InSeO3F (010) surface [P-1], 12.4 Å film | PBEsol | mean distance to the nearest neighbour 1.844 Å | distance between the film's outermost nuclei 11.24 Å | shortest distance between two atoms 1.685 Å
IrRhGe4 [Fddd], As substituting for Ge, 1 in 16 | PBEsol | lattice constant a 8.325 Å | lattice constant b 8.353 Å | lattice constant c 11.75 Å | mean distance from the doped site to its 4 nearest neighbours 2.536 Å | change in volume per atom 0.144 %